First-principles data

[r2SCAN0] HfZnCuLiS₄ (P222, No. 16): calculated band gap Eg = 3.44 eV
[HSE06+D3(BJ)] GaAuCl₄ (P-1, No. 2), using the HgGaCl₄ cell parameters: calculated band gap Eg = 3.30 eV
[GFN1-xTB (tight binding)] Pb4HgSe5 (I4/mmm): isotropic shear modulus μ (Hill approximation) = 40.66 GPa, Young's modulus (Voigt–Reuss–Hill average) = 105.6 GPa, elastic modulus C11 = 144.5 GPa, elastic modulus C12 = 108.5 GPa, elastic modulus C13 = 10.98 GPa, elastic modulus C33 = 239.5 GPa
[GGA-PBEsol] NiK₂H₄ (I4/mmm, No. 139), applied [001]–[100] shear of +2.25%: E_strain = 0.210 meV per atom, shear stress component = 0.179 GPa